According to ωB97M-V//r2SCAN+rVV10, the reaction O-Cu(hfac)* + H2 → O-CuH* + Hhfac (co-reactant's ligand exchange; following O-H* + Cu(hfac)2 → O-Cu(hfac)* + Hhfac; the grafted Cu is bonded to one O of the surface) on hydroxylated (101) surface of α-cristobalite SiO<sub>2</sub>, 4.9 OH nm⁻², all single silanols (lateral cell area of 1.63 nm²) (remark: r2SCAN+rVV10 missed its lab check on barriers) has an E<sub>a</sub> from the adsorbed state of 1.31 eV, a relative energy of the transition state (zero = separated reactants) of 1.06 eV, a reverse barrier from the adsorbed products of 0.10 eV and an overall barrier height, largest energy difference between any state and a later, higher one, counting desorption of 1.67 eV.